With PBE+D3(BJ), we obtain for TiSSe (space group P3m1) a ρ$_{calc}$ of 4.542 g/cm^3, an average nearest-neighbor distance of 2.449 Å, an a of 3.417 Å, a lattice parameter c of 5.744 Å and an average distance from the Ti site to its 6 nearest neighbors of 2.476 Å.

Calculations on In$_2$PAs (space group P3m1) with RPBE yield an elastic stiffness c44 of 22.24 GPa, a Poisson's ratio from the Hill-averaged bulk and shear moduli of 0.271, an empirically estimated Vickers hardness of 3.986 GPa, a longitudinal acoustic velocity (polycrystalline average) of 4.202 km s⁻¹, an aggregate shear-wave velocity V$_S$ of 2.357 km s⁻¹ and a θ$_D$ from the mean sound velocity of 253.3 K.

Calculations on a sheet of InS (+2.4% biaxial strain in its plane) with optB88-vdW yield an ionisation energy of 6.51 eV.

With DFT (LDA), we obtain for a 2D slab of manganese(II) telluride (MnTe) a work function of 4.34 eV.

Calculations on AlGaO$_3$ (space group Pmn2$_1$) (ε$_{biax}$ = -0.5% in the (001) plane) with DFT-PBEsol yield a mean atomic volume of 14.0 Å³ per atom.

With PBE+U, we obtain for RhMnNd$_2$O$_6$ (space group P2$_1$/c) a mean atomic volume of 12.4 Å³ per atom.

With DFT-PBE, we obtain for WTaN$_2$ (space group Pmm2) (ε$_{biax}$ = +2% in the (010) plane) a minimum optical phonon frequency ω$_{min}$ at the Γ point (imaginary modes negative) of 110.7 1/cm.

Calculations on a 2D slab of HgZnBr$_4$ (biaxially strained in plane by +1.2%) with DFT-PBEsol yield an E$_{vac}$ − E$_{CBM}$ of 4.71 eV.

Calculations on AlGaIn2O6 (space group Cm, no. 8) with HSE06@PBE yield a calculated E$_g$ (direct) of 2.966 eV.

With PET-OMAD-S (machine-learned potential), we obtain for Nb$_4$C$_3$Hf (space group P6$_3$/mmc) (ε$_{biax}$ = -1.5% in the (0001) plane) a mean atomic volume of 13.2 Å³ per atom.

With PET-MAD-S 1.6+D3(BJ) (machine-learned potential), we obtain for CdZnSe2 (space group R3m) (remark: without LO-TO splitting) a highest phonon wavenumber at q = 0 (without LO–TO splitting) of 232 1/cm.

Calculations on ZrNbSrBaO$_6$ (space group Pmmm) with optB88-vdW yield an electronic DOS in a window of about ±0.2 eV centered on the Fermi energy of 0.251 states/eV per atom.

Calculations on CoAl (space group Pm$\bar{3}$m) (fixed TiCo cell) with PW91 yield an electronic DOS in a window of about ±0.2 eV centered on the Fermi energy of 0.513 states/eV per atom, an average Fermi velocity of 2.559 10⁵ m/s and a maximum local spin moment of 0.000 μB.

With LAK, we obtain for Ta$_5$CN$_4$ (space group R$\bar{3}$m) (at 4.5 gigapascals) an electronic DOS in a window of about ±0.2 eV centered on the Fermi energy of 0.348 states/eV per atom.

With PET-OMat-S (machine-learned potential), we obtain for NbW2VSi5 (space group Cm) an E$_{form}$ of -0.26 eV atom⁻¹.

Calculations on 4H-copper (uniaxial strain ∥ [11$\bar{2}$0]: +1.5%) with DFT-PBEsol (remark: without LO-TO splitting) yield a highest phonon wavenumber at q = 0 (without LO–TO splitting) of 273 1/cm.

With DFT-PBEsol, we obtain for beta-MoGe2 (space group I4/mmm) (-0.5% biaxial strain in the (001) plane) an a of 3.282 Å, a lattice parameter c of 8.213 Å, a ρ$_{calc}$ of 9.055 g/cm^3, an average nearest-neighbor distance of 2.667 Å, a smallest first-neighbour distance of molybdenum of 2.676 Å and a maximum distance from Mo to its first-shell neighbors of 2.775 Å. Experimentally, unstrained MoGe2 (β, I4/mmm) has a = 3.313, c = 8.195 Å (X-ray diffraction). Experimentally, unstrained MoGe2 (β, MoSi2 type, I4/mmm) has a density of 8.91 g/cm³ (calculated from X-ray cell).

Calculations on wurtzite SiGe (uniaxial strain ∥ [11$\bar{2}$0]: -3%) with PW91 yield a mean atomic volume of 21.6 Å³ per atom.

Calculations on AgCo$_3$ (space group Pmmm) (ε$_{biax}$ = +3% in the (001) plane) with DFT-r2SCAN yield a net magnetization of 1.44 μB per atom.

Calculations on HgZn2SeTe2 (space group P3m1) (+3% biaxial strain in the (10-10) plane) with Stillinger-Weber (force field) yield a mean atomic volume of 29.1 Å³ per atom.

With PBE+D3(BJ), we obtain for WSn3S8 (space group Imm2) an electronic DOS in a window of about ±0.4 eV centered on the Fermi energy of 0.223 states/eV per atom.

Calculations on Al$_7$PAs$_5$Sb (space group Cm) (fixed Ga$_7$PAs$_5$Sb cell) with DFT-PBEsol (remark: doubtful: the gap is so narrow that the bands may be inverted) yield an electron effective mass m* of 0.32 mₑ.

Calculations on Zr2Ni2GeSi3 (space group Pm) with LAK yield an electronic DOS in a window of about ±0.2 eV centered on the Fermi energy of 0.520 states/eV per atom.

With DFT-PBEsol, we obtain for IrCo$_3$Si$_8$ (space group Cmmm) an E$_{form}$ of -0.56 eV atom⁻¹.